film of tetragonal ZnGeAs2(110) on cubic KBr(100), coincidence cell 2 by r2SCAN+rVV10 with HSE06 band edges => valence band offset ΔE_v (positive if lower in KBr) 1.66 eV, conduction band offset ΔE_c (positive if lower in KBr) -2.84 eV
fcc Au(100)/orthorhombic BiInO3(110) interface by r2SCAN+rVV10 => closest atomic contact across the interface 2.26 Å, interfacial dipole 1.03 eV